Crystal; Symmetry; System; Theory; Strain-induced change in total energy [meV/atom]; Mean in-plane normal stress in the tension-positive convention [GPa]
K2CaH3F; Immm; +1% biaxial strain in the (001) plane, other dimensions held; LDA; 0.948; 0.838